Calculated properties

## CeZrF7 (P2_1, no. 4)
r²SCAN+U results
Bader volume averaged over Ce sites: 17.2 Å3
Bader volume averaged over Zr sites: 9.9 Å3
Bader volume averaged over F sites: 16.5 Å3

## MgPd8In2 (C2/m, no. 12)
r2SCAN results
Bader volume averaged over Mg sites: 5.5 Å3
Bader volume averaged over Pd sites: 17.5 Å3
Bader volume averaged over In sites: 14.9 Å3

## YPd3Zn2 (P63/mmc)
r2SCAN results
Bader volume averaged over Y sites: 14.8 Å3
Bader volume averaged over Pd sites: 19.8 Å3
Bader volume averaged over Zn sites: 13.5 Å3

## VFe3Si2 (P-3m1, no. 164)
r2SCAN results
Bader volume averaged over V sites: 8.8 Å3
Bader volume averaged over Fe sites: 11.2 Å3
Bader volume averaged over Si sites: 11.1 Å3

## Hg3UBr6 (Pnnm, no. 58)
r²SCAN+rVV10 results
Bader volume averaged over Hg sites: 32.6 Å3
Bader volume averaged over U sites: 18.5 Å3
Bader volume averaged over Br sites: 38.0 Å3

## TiCuZn (P-6m2, no. 187)
r2SCAN results
Bader volume averaged over Ti sites: 11.2 Å3
Bader volume averaged over Cu sites: 15.1 Å3
Bader volume averaged over Zn sites: 15.1 Å3

## LiAcPuO6 (P312, no. 149)
r2SCAN results
Bader volume averaged over Li sites: 3.0 Å3
Bader volume averaged over Ac sites: 22.8 Å3
Bader volume averaged over Pu sites: 12.3 Å3
Bader volume averaged over O sites: 15.7 Å3

## ZnBeSe2 (Pna2_1, no. 33)
r2SCAN results
Bader volume averaged over Zn sites: 14.2 Å3
Bader volume averaged over Be sites: 2.4 Å3
Bader volume averaged over Se sites: 31.3 Å3

## SbAs (R-3m)
r²SCAN+rVV10 results
Bader volume averaged over Sb sites: 27.5 Å3
Bader volume averaged over As sites: 24.8 Å3

## CsLuUS5 (Cmcm, no. 63)
r²SCAN+rVV10 results
Bader volume averaged over Cs sites: 35.7 Å3
Bader volume averaged over Lu sites: 13.6 Å3
Bader volume averaged over U sites: 18.6 Å3
Bader volume averaged over S sites: 29.1 Å3

## SmAgSi (P-62m, no. 189)
r2SCAN results
Bader volume averaged over Sm sites: 18.9 Å3
Bader volume averaged over Ag sites: 20.9 Å3
Bader volume averaged over Si sites: 22.9 Å3

## C14H11ClN2OS (P-1, no. 2)
r²SCAN+rVV10 results
Bader volume averaged over C sites: 10.0 Å3
Bader volume averaged over H sites: 5.7 Å3
Bader volume averaged over O sites: 18.7 Å3
Bader volume averaged over N sites: 13.2 Å3
Bader volume averaged over S sites: 27.5 Å3
Bader volume averaged over Cl sites: 31.6 Å3

## BaAsSe3 (P2_1/c, no. 14)
r²SCAN+rVV10 results
Bader volume averaged over Ba sites: 27.6 Å3
Bader volume averaged over As sites: 18.1 Å3
Bader volume averaged over Se sites: 34.9 Å3

## ScHf4Ti (C2, no. 5)
r2SCAN results
Bader volume averaged over Sc sites: 12.7 Å3
Bader volume averaged over Hf sites: 25.2 Å3
Bader volume averaged over Ti sites: 16.6 Å3

## YMnSi2 (Pnma, no. 62)
r2SCAN results
Bader volume averaged over Y sites: 15.2 Å3
Bader volume averaged over Mn sites: 13.7 Å3
Bader volume averaged over Si sites: 20.3 Å3

## Mn3Pd2Pt3 (Cmmm, no. 65)
r2SCAN results
Bader volume averaged over Mn sites: 10.5 Å3
Bader volume averaged over Pd sites: 15.9 Å3
Bader volume averaged over Pt sites: 18.5 Å3

## Ru5ZnAl6 (Immm, no. 71)
r2SCAN results
Bader volume averaged over Ru sites: 22.9 Å3
Bader volume averaged over Zn sites: 14.1 Å3
Bader volume averaged over Al sites: 5.4 Å3

## AgP2 (P2_1/c, no. 14)
r2SCAN results
Bader volume averaged over Ag sites: 20.1 Å3
Bader volume averaged over P sites: 18.4 Å3

## CaZrAs2 (R3m, no. 160)
r2SCAN results
Bader volume averaged over Ca sites: 14.4 Å3
Bader volume averaged over Zr sites: 14.5 Å3
Bader volume averaged over As sites: 32.6 Å3

## Pt3AgGa2 (P4/mmm, no. 123)
r2SCAN results
Bader volume averaged over Pt sites: 18.4 Å3
Bader volume averaged over Ag sites: 15.5 Å3
Bader volume averaged over Ga sites: 10.2 Å3

## RbNaYF5 (C2/c)
r2SCAN results
Bader volume averaged over Rb sites: 28.0 Å3
Bader volume averaged over Na sites: 9.2 Å3
Bader volume averaged over Y sites: 12.4 Å3
Bader volume averaged over F sites: 19.5 Å3

## AgPbBiSe3 (P21/m)
r²SCAN+rVV10 results
Bader volume averaged over Ag sites: 18.9 Å3
Bader volume averaged over Pb sites: 25.4 Å3
Bader volume averaged over Bi sites: 23.1 Å3
Bader volume averaged over Se sites: 30.6 Å3

## C6H4CaN2O5 (P2_1/c, no. 14)
r²SCAN+rVV10 results
Bader volume averaged over Ca sites: 11.7 Å3
Bader volume averaged over C sites: 7.5 Å3
Bader volume averaged over O sites: 17.0 Å3
Bader volume averaged over N sites: 14.9 Å3
Bader volume averaged over H sites: 4.2 Å3

## RuS (P4/nmm)
r²SCAN+rVV10 results
Bader volume averaged over Ru sites: 16.1 Å3
Bader volume averaged over S sites: 19.7 Å3

## BaBe13 (Fm-3c, no. 226)
r2SCAN results
Bader volume averaged over Ba sites: 22.1 Å3
Bader volume averaged over Be sites: 9.8 Å3

## C12H21NO4 (P1, no. 1)
r²SCAN+rVV10 results
Bader volume averaged over C sites: 7.6 Å3
Bader volume averaged over H sites: 6.7 Å3
Bader volume averaged over O sites: 16.4 Å3
Bader volume averaged over N sites: 13.3 Å3

## C15H12N2O2S (P2_1, no. 4)
r²SCAN+rVV10 results
Bader volume averaged over C sites: 10.1 Å3
Bader volume averaged over H sites: 6.0 Å3
Bader volume averaged over O sites: 16.6 Å3
Bader volume averaged over N sites: 12.5 Å3
Bader volume averaged over S sites: 29.4 Å3

## Sr2ZnUS5 (Cmc2_1, no. 36)
r2SCAN results
Bader volume averaged over Sr sites: 19.0 Å3
Bader volume averaged over Zn sites: 13.0 Å3
Bader volume averaged over U sites: 19.3 Å3
Bader volume averaged over S sites: 29.5 Å3

## KCuMoCl6 (C2/c, no. 15)
r²SCAN+U+rVV10 results
Bader volume averaged over K sites: 21.6 Å3
Bader volume averaged over Cu sites: 10.6 Å3
Bader volume averaged over Mo sites: 14.0 Å3
Bader volume averaged over Cl sites: 30.2 Å3

## Ca2Au3GaGe4 (P-4m2, no. 115)
r2SCAN results
Bader volume averaged over Ca sites: 14.4 Å3
Bader volume averaged over Au sites: 25.9 Å3
Bader volume averaged over Ga sites: 17.2 Å3
Bader volume averaged over Ge sites: 19.8 Å3

## SrPtBi2 (Cmcm, no. 63)
r²SCAN+rVV10 results
Bader volume averaged over Sr sites: 21.8 Å3
Bader volume averaged over Pt sites: 28.0 Å3
Bader volume averaged over Bi sites: 33.7 Å3

## Y6VBi2 (P-62m, no. 189)
r²SCAN+rVV10 results
Bader volume averaged over Y sites: 21.4 Å3
Bader volume averaged over V sites: 43.0 Å3
Bader volume averaged over Bi sites: 45.1 Å3